Simulation summary

## non-crystalline In–Ga–Zn oxide with [In]:[Ga]:[Zn] = 2:1:3, Zn atom (bonded to 4 O; 3.50 Å from the defect) at interstitial H (charge +1; as a hydroxyl; nearest metals Ga at 2.5 Å, In at 2.5 Å, Ga at 2.8 Å, Zn at 2.9 Å and In at 2.9 Å)
r2SCAN results
remark: not checked against measurements; a learned potential made the glass; without the cell's charged background, about 0.2 eV higher per unit of positive charge; with the core hole its sign may differ
initial-state Zn 1s binding-energy shift (relative to its element's mean in the defect-free film): 0.08 eV
initial-state Zn 1s binding-energy shift (relative to the same atom without the defect): 0.08 eV

## amorphous oxide of In and Zn in the atomic ratio 1:5, Zn atom (bonded to 4 O; 2.85 Å from the defect) at an O vacancy (charge 0; the missing O was bonded to 2 In and 2 Zn; nearest metals Zn at 1.7 Å, In at 1.9 Å, In at 2.3 Å, Zn at 2.3 Å and Zn at 2.9 Å)
r2SCAN results
remark: not checked against measurements; a learned potential made the glass; it may ionize in a larger cell; with the core hole its sign may differ
initial-state Zn 1s binding-energy shift (relative to its element's mean in the defect-free film): 0.13 eV
initial-state Zn 1s binding-energy shift (relative to the same atom without the defect): 0.20 eV

## amorphous In-Ga-Zn oxide (In:Ga:Zn = 5:1:6), Zn atom (bonded to 4 O; 3.72 Å from the defect) at an O vacancy (charge 0; the missing O was bonded to 2 In and 2 Zn; nearest metals In at 1.6 Å, In at 1.9 Å, Zn at 2.3 Å, Zn at 2.7 Å and Zn at 2.9 Å)
r2SCAN results
remark: not checked against measurements; a learned potential made the glass; with the core hole its sign may differ
initial-state Zn 1s binding-energy shift (relative to its element's mean in the defect-free film): 0.01 eV
initial-state Zn 1s binding-energy shift (relative to the same atom without the defect): -0.08 eV

## amorphous oxide of In and Zn in the atomic ratio 5:1, Zn atom (bonded to 5 O; to 4 O without the defect; 3.35 Å from the defect) at an O vacancy holding two H (charge 0; as two H on metals; the missing O was bonded to 3 In; nearest metals In at 1.8 Å, In at 2.2 Å, In at 2.3 Å, In at 3.1 Å and In at 3.3 Å)
r2SCAN results
remark: not checked against measurements; a learned potential made the glass; includes a lasting rearrangement of the glass; with the core hole its sign may differ
initial-state Zn 1s binding-energy shift (relative to its element's mean in the defect-free film): -0.02 eV
initial-state Zn 1s binding-energy shift (relative to the same atom without the defect): -0.05 eV

## amorphous oxide of Ga and Zn in the atomic ratio 1:1, Zn atom (bonded to 4 O; 2.56 Å from the defect) at interstitial H (charge -1; as a hydroxyl; nearest metals Zn at 2.2 Å, Zn at 2.3 Å, Ga at 2.4 Å, Ga at 2.5 Å and Zn at 2.6 Å)
r2SCAN results
remark: not checked against measurements; a learned potential made the glass; metals trap two of the electrons; includes a lasting rearrangement of the glass; without the cell's charged background, about 0.2 eV higher per unit of positive charge; with the core hole its sign may differ
initial-state Zn 1s binding-energy shift (relative to its element's mean in the defect-free film): 0.35 eV
initial-state Zn 1s binding-energy shift (relative to the same atom without the defect): 0.18 eV

## non-crystalline In–Ga–Zn oxide with [In]:[Ga]:[Zn] = 2:1:2, Zn atom (bonded to 4 O; 3.93 Å from the defect) at an O vacancy with one H 2.2 Å away (charge -1; as H on metal; the missing O was bonded to 1 In and 3 Zn; the metals nearest to the vacant site are Zn at 1.5 Å, In at 1.9 Å, Zn at 2.4 Å, Zn at 2.5 Å and Zn at 3.7 Å)
r2SCAN results
remark: not checked against measurements; a learned potential made the glass; metals trap two of the electrons, and in HSE06 such forms are almost never as stable as charge +1; without the cell's charged background, about 0.2 eV higher per unit of positive charge; with the core hole its sign may differ
initial-state Zn 1s binding-energy shift (relative to its element's mean in the defect-free film): 0.16 eV
initial-state Zn 1s binding-energy shift (relative to the same atom without the defect): -0.09 eV

## amorphous oxide of Ga and Zn in the atomic ratio 1:5, Zn atom (neighbours O at 1.98, 2.05 and 2.16 Å; H at 1.67 Å; nearest metal Zn at 2.85 Å; 1.67 Å from the defect) at interstitial H (charge -1; as H on metal; nearest metals Zn at 1.7 Å, Zn at 1.7 Å, Zn at 2.2 Å, Zn at 2.8 Å and Zn at 3.4 Å)
r2SCAN results
remark: not checked against measurements; a learned potential made the glass; usually not the lowest form at this charge; without the cell's charged background, about 0.2 eV higher per unit of positive charge; with the core hole its sign may differ
initial-state Zn 1s binding-energy shift (relative to its element's mean in the defect-free film): 0.42 eV
initial-state Zn 1s binding-energy shift (relative to the same atom without the defect): 0.09 eV

## amorphous oxide of In and Zn in the atomic ratio 1:2, Zn atom (bonded to 4 O; 3.70 Å from the defect) at an O vacancy with one H 3.9 Å away (charge -1; as H on metal; the missing O was bonded to 1 In and 3 Zn; the metals nearest to the vacant site are In at 1.7 Å, Zn at 1.8 Å, In at 2.4 Å, In at 2.5 Å and Zn at 3.2 Å)
r2SCAN results
remark: not checked against measurements; a learned potential made the glass; it may ionize in a larger cell; metals trap two of the electrons, and in HSE06 such forms are almost never as stable as charge +1; includes a lasting rearrangement of the glass; without the cell's charged background, about 0.2 eV higher per unit of positive charge; with the core hole its sign may differ
initial-state Zn 1s binding-energy shift (relative to its element's mean in the defect-free film): -0.24 eV
initial-state Zn 1s binding-energy shift (relative to the same atom without the defect): -0.12 eV

## non-crystalline In–Ga–Zn oxide with [In]:[Ga]:[Zn] = 2:3:1, Zn atom (bonded to 5 O; 3.46 Å from the defect) at an O vacancy (charge 0; the missing O was bonded to 1 In and 2 Ga; nearest metals Ga at 1.7 Å, Ga at 1.8 Å, In at 2.6 Å, In at 3.2 Å and Zn at 3.5 Å)
r2SCAN results
remark: not checked against measurements; a learned potential made the glass; with the core hole its sign may differ
initial-state Zn 1s binding-energy shift (relative to its element's mean in the defect-free film): 0.18 eV
initial-state Zn 1s binding-energy shift (relative to the same atom without the defect): 0.06 eV

## amorphous oxide of Ga and Zn in the atomic ratio 2:1, Zn atom (bonded to 4 O; 3.98 Å from the defect) at an O vacancy with one H 3.5 Å away (charge -1; as H on metal; the missing O was bonded to 2 Ga and 1 Zn; the metals nearest to the vacant site are Ga at 1.3 Å, Ga at 1.8 Å, Zn at 2.1 Å, Ga at 3.2 Å and Ga at 3.5 Å)
r2SCAN results
remark: not checked against measurements; a learned potential made the glass; metals trap two of the electrons; without the cell's charged background, about 0.2 eV higher per unit of positive charge; with the core hole its sign may differ
initial-state Zn 1s binding-energy shift (relative to its element's mean in the defect-free film): 0.15 eV
initial-state Zn 1s binding-energy shift (relative to the same atom without the defect): 0.01 eV

## amorphous oxide of In and Zn in the atomic ratio 2:1, Zn atom (bonded to 4 O; 2.68 Å from the defect) at interstitial H (charge -1; as a hydroxyl; nearest metals Zn at 2.2 Å, In at 2.3 Å, In at 2.4 Å, In at 2.6 Å and Zn at 2.7 Å)
r2SCAN results
remark: not checked against measurements; a learned potential made the glass; it may ionize in a larger cell; metals trap two of the electrons, and in HSE06 such forms are almost never as stable as charge +1; includes a lasting rearrangement of the glass; without the cell's charged background, about 0.2 eV higher per unit of positive charge; with the core hole its sign may differ
initial-state Zn 1s binding-energy shift (relative to its element's mean in the defect-free film): 0.38 eV
initial-state Zn 1s binding-energy shift (relative to the same atom without the defect): 0.07 eV

## non-crystalline In–Ga–Zn oxide with [In]:[Ga]:[Zn] = 4:1:1, Zn atom (bonded to 4 O; 2.28 Å from the defect) at interstitial H (charge -1; as a hydroxyl; nearest metals Zn at 2.3 Å, In at 2.6 Å, In at 2.6 Å, Zn at 2.9 Å and In at 3.0 Å)
r2SCAN results
remark: not checked against measurements; a learned potential made the glass; it may ionize in a larger cell; metals trap two of the electrons, and in HSE06 such forms are almost never as stable as charge +1; without the cell's charged background, about 0.2 eV higher per unit of positive charge; with the core hole its sign may differ
initial-state Zn 1s binding-energy shift (relative to its element's mean in the defect-free film): 0.30 eV
initial-state Zn 1s binding-energy shift (relative to the same atom without the defect): 0.13 eV

## amorphous InGaZnO4 with a low mass density of 5.24 g cm⁻³, Zn atom (neighbours O at 1.95, 2.03 and 2.09 Å; H at 1.53 Å; nearest metal Zn at 2.96 Å; 1.53 Å from the defect) at an O vacancy with one H 4.2 Å away (charge -1; as H on metal; the missing O was bonded to 2 In and 1 Zn; the metals nearest to the vacant site are In at 1.6 Å, In at 1.8 Å, Zn at 2.2 Å, Zn at 2.6 Å and In at 3.4 Å)
r2SCAN results
remark: not checked against measurements; a learned potential made the glass; metals trap two of the electrons, and in HSE06 such forms are almost never as stable as charge +1; without the cell's charged background, about 0.2 eV higher per unit of positive charge; with the core hole its sign may differ
initial-state Zn 1s binding-energy shift (relative to its element's mean in the defect-free film): 0.53 eV
initial-state Zn 1s binding-energy shift (relative to the same atom without the defect): 0.98 eV

## non-crystalline In–Ga–Zn oxide with [In]:[Ga]:[Zn] = 1:4:1, Zn atom (bonded to 4 O; 3.68 Å from the defect) at interstitial H (charge +1; as a hydroxyl; nearest metals Ga at 2.4 Å, Ga at 2.4 Å, Zn at 2.4 Å, Ga at 2.8 Å and Zn at 3.1 Å)
r2SCAN results
remark: not checked against measurements; a learned potential made the glass; without the cell's charged background, about 0.2 eV higher per unit of positive charge; with the core hole its sign may differ
initial-state Zn 1s binding-energy shift (relative to its element's mean in the defect-free film): 0.36 eV
initial-state Zn 1s binding-energy shift (relative to the same atom without the defect): 0.08 eV

## amorphous In-Ga-Zn oxide (In:Ga:Zn = 1:1:4), Zn atom (bonded to 4 O; 3.57 Å from the defect) at an O vacancy holding one H (charge +1; as H on metal; the missing O was bonded to 1 In and 2 Zn; nearest metals Zn at 1.7 Å, Zn at 1.7 Å, Zn at 2.8 Å, In at 3.0 Å and In at 3.3 Å)
r2SCAN results
remark: not checked against measurements; a learned potential made the glass; includes a lasting rearrangement of the glass; without the cell's charged background, about 0.2 eV higher per unit of positive charge; with the core hole its sign may differ
initial-state Zn 1s binding-energy shift (relative to its element's mean in the defect-free film): -0.69 eV
initial-state Zn 1s binding-energy shift (relative to the same atom without the defect): -0.22 eV

## amorphous Ga-Zn oxide (Ga:Zn = 1:2), Zn atom (neighbours O at 1.84, 1.87 and 1.92 Å; nearest metal Zn at 2.98 Å; 2.12 Å from the defect) at an O vacancy (charge +2; the missing O was bonded to 4 Zn; nearest metals Zn at 1.9 Å, Zn at 2.1 Å, Zn at 2.4 Å, Zn at 3.0 Å and Zn at 3.3 Å)
r2SCAN results
remark: not checked against measurements; a learned potential made the glass; without the cell's charged background, about 0.2 eV higher per unit of positive charge; with the core hole its sign may differ
initial-state Zn 1s binding-energy shift (relative to its element's mean in the defect-free film): 0.98 eV
initial-state Zn 1s binding-energy shift (relative to the same atom without the defect): 0.92 eV

## amorphous In-Ga-Zn oxide (In:Ga:Zn = 1:2:1), Zn atom (bonded to 3 O and 2 H; to 4 O without the defect; 1.66 Å from the defect) at an O vacancy holding two H (charge 0; as two H on metals; the missing O was bonded to 2 Ga and 1 Zn; nearest metals Zn at 1.7 Å, Ga at 1.9 Å, Ga at 2.1 Å, Ga at 3.1 Å and Zn at 3.3 Å)
r2SCAN results
remark: not checked against measurements; a learned potential made the glass; with the core hole its sign may differ
initial-state Zn 1s binding-energy shift (relative to its element's mean in the defect-free film): 0.81 eV
initial-state Zn 1s binding-energy shift (relative to the same atom without the defect): 0.68 eV

## non-crystalline In–Ga–Zn oxide with [In]:[Ga]:[Zn] = 1:3:6, Zn atom (bonded to 4 O; 2.94 Å from the defect) at interstitial H (charge +1; as a hydroxyl; nearest metals Zn at 2.4 Å, Zn at 2.4 Å, Zn at 2.5 Å, In at 2.8 Å and Ga at 2.8 Å)
r2SCAN results
remark: not checked against measurements; a learned potential made the glass; includes a lasting rearrangement of the glass; without the cell's charged background, about 0.2 eV higher per unit of positive charge; with the core hole its sign may differ
initial-state Zn 1s binding-energy shift (relative to its element's mean in the defect-free film): -0.04 eV
initial-state Zn 1s binding-energy shift (relative to the same atom without the defect): -0.04 eV

## amorphous oxide of Ga and Zn in the atomic ratio 5:1, Zn atom (bonded to 5 O; to 4 O without the defect; 3.28 Å from the defect) at interstitial H (charge -1; as H on metal; nearest metals Ga at 1.5 Å, Ga at 2.4 Å, Ga at 2.6 Å, Ga at 3.0 Å and Ga at 3.1 Å)
r2SCAN results
remark: not checked against measurements; a learned potential made the glass; usually not the lowest form at this charge; without the cell's charged background, about 0.2 eV higher per unit of positive charge; with the core hole its sign may differ
initial-state Zn 1s binding-energy shift (relative to its element's mean in the defect-free film): -0.09 eV
initial-state Zn 1s binding-energy shift (relative to the same atom without the defect): -0.13 eV

## amorphous oxide of In and Zn in the atomic ratio 1:3, Zn atom (bonded to 4 O and 1 H; to 4 O without the defect; 2.24 Å from the defect) at interstitial H (charge -1; as H on metal; nearest metals Zn at 1.7 Å, In at 1.9 Å, Zn at 2.2 Å, In at 2.5 Å and Zn at 2.9 Å)
r2SCAN results
remark: not checked against measurements; a learned potential made the glass; usually not the lowest form at this charge; without the cell's charged background, about 0.2 eV higher per unit of positive charge; with the core hole its sign may differ
initial-state Zn 1s binding-energy shift (relative to its element's mean in the defect-free film): -0.41 eV
initial-state Zn 1s binding-energy shift (relative to the same atom without the defect): -0.10 eV

## amorphous oxide of In and Zn in the atomic ratio 1:1, Zn atom (bonded to 5 O; to 4 O without the defect; 2.31 Å from the defect) at interstitial H (charge +1; as a hydroxyl; nearest metals Zn at 2.3 Å, Zn at 2.3 Å, Zn at 2.6 Å, In at 2.6 Å and In at 2.8 Å)
r2SCAN results
remark: not checked against measurements; a learned potential made the glass; without the cell's charged background, about 0.2 eV higher per unit of positive charge; with the core hole its sign may differ
initial-state Zn 1s binding-energy shift (relative to its element's mean in the defect-free film): 0.27 eV
initial-state Zn 1s binding-energy shift (relative to the same atom without the defect): 0.15 eV

## non-crystalline In–Ga–Zn oxide with [In]:[Ga]:[Zn] = 3:2:1, Zn atom (bonded to 4 O; 2.70 Å from the defect) at interstitial H (charge -1; as H on metal; nearest metals Ga at 1.6 Å, In at 2.3 Å, Zn at 2.7 Å, In at 2.8 Å and In at 3.3 Å)
r2SCAN results
remark: not checked against measurements; a learned potential made the glass; usually not the lowest form at this charge; without the cell's charged background, about 0.2 eV higher per unit of positive charge; with the core hole its sign may differ
initial-state Zn 1s binding-energy shift (relative to its element's mean in the defect-free film): -0.01 eV
initial-state Zn 1s binding-energy shift (relative to the same atom without the defect): 0.08 eV

## non-crystalline In–Ga–Zn oxide with [In]:[Ga]:[Zn] = 5:1:3, Zn atom (bonded to 5 O; 3.31 Å from the defect) at an O vacancy (charge +2; the missing O was bonded to 1 In, 1 Ga and 1 Zn; nearest metals Ga at 1.8 Å, Zn at 2.1 Å, In at 2.4 Å, Zn at 3.3 Å and In at 3.4 Å)
r2SCAN results
remark: not checked against measurements; a learned potential made the glass; without the cell's charged background, about 0.2 eV higher per unit of positive charge; with the core hole its sign may differ
initial-state Zn 1s binding-energy shift (relative to its element's mean in the defect-free film): 0.11 eV
initial-state Zn 1s binding-energy shift (relative to the same atom without the defect): 0.15 eV